Simulation summary

Ti2SiGe in P21/m, -0.5% biaxial strain in the (001) plane | PET-OMat-S (machine-learned potential) | total energy per atom referenced to zero strain: 0.584 meV per atom | average in-plane stress (σ$_{xx}$ + σ$_{yy}$)/2 (tensile > 0): -1.187 GPa
TiWRuCo in P4mm | DFT (r2SCAN) | density of states within about 0.2 eV of the Fermi energy: 0.574 states/eV per atom | mean Fermi velocity ⟨v$_F$⟩: 3.895 10⁵ m/s | spin polarisation in the vicinity of the Fermi level: -20.64 % | largest on-site spin moment: 1.498 μ_B
AlCrP2S6, sheet | DFT (LDA) | electron work function: 4.4 eV
MnSe2 in Fd-3m | hybrid DFT (HSE06) | calculated bandgap: 0.0 eV